Q: What does r2SCAN+U give for Ca<sub>2</sub>MgMoO<sub>6</sub> [P2<sub>1</sub>/c]?
A: The calculated least direct gap is 3.09 eV.

Task: estimate the r2SCAN+rVV10 result for the (211) surface of YS<sub>2</sub> [P4/nmm] (remark: perhaps lowered by a distortion).
Answer: surface energy 0.7 J/m²

Q: What does hybrid DFT (HSE06) give for CaGaB<sub>2</sub>O<sub>5</sub>(OH) [Pna2<sub>1</sub>]?
A: The calculated least direct gap is 6.22 eV.

Q: What does G₀W₀@r2SCAN give for PdP [P6<sub>3</sub>/mmc]?
A: The lifetime of electrons at 2 eV by G0W0 is 6.1 fs, the inelastic mean free path of electrons at 2 eV by G0W0 is 3.7 nm, the inelastic mean free path of electrons at 5 eV by G0W0 is 2.4 nm, the lifetime of holes at 2 eV by G0W0 is 7.8 fs and the inelastic mean free path of holes at 2 eV by G0W0 is 4.7 nm.

Task: estimate the r2SCAN+U result for TiV<sub>2</sub>O<sub>6</sub> [P4<sub>2</sub>/mnm].
Answer: shear modulus 125 GPa and Young's modulus 322 GPa

Task: estimate the Boltzmann equation in PET-MAD, on a structure that the potential relaxed and DFT didn't result for KNaHF [R3m] (temperature: 300).
Answer: mean lattice thermal conductivity at 300 K by the Boltzmann equation in a learned potential 1.97 W/(m K), lattice thermal conductivity in its best direction at 300 K by the Boltzmann equation in a learned potential 2.08 W/(m K), lattice thermal conductivity in its worst direction at 300 K by the Boltzmann equation in a learned potential 1.91 W/(m K), ratio of the best direction's lattice thermal conductivity to the worst's at 300 K by the Boltzmann equation in a learned potential 1.09, mean lattice thermal conductivity with one isotope of each element at 300 K by the Boltzmann equation in a learned potential 1.97 W/(m K) and mean width of the phonons, as a share of their frequency, at 300 K by the Boltzmann equation in a learned potential 7.50 %

Q: What does DFT (r2SCAN) give for GaAl<sub>3</sub>As<sub>4</sub> [P-4m2]?
A: The lattice thermal conductivity along a at 300 K by the Boltzmann equation in r2SCAN is 51.77 W/(m K), the lattice thermal conductivity along b at 300 K by the Boltzmann equation in r2SCAN is 51.77 W/(m K), the lattice thermal conductivity along c at 300 K by the Boltzmann equation in r2SCAN is 39.10 W/(m K), the free path beyond which half of the heat is carried at 300 K by the Boltzmann equation in r2SCAN is 262.5 nm, the mean lattice thermal conductivity with one isotope of each element at 300 K by the Boltzmann equation in r2SCAN is 48.09 W/(m K) and the share of the heat-carrying phonons' scattering that is by four-phonon collisions at 300 K by the Boltzmann equation in r2SCAN is 10.4 %.

Task: estimate the r2SCAN, from the elastic constants result for CsRbAl<sub>6</sub>Ge<sub>2</sub>Sb<sub>4</sub> [Pm].
Answer: longitudinal sound speed of a polycrystal 4.19 km/s, shear sound speed of a polycrystal 2.21 km/s and Debye temperature from the elastic constants 235 K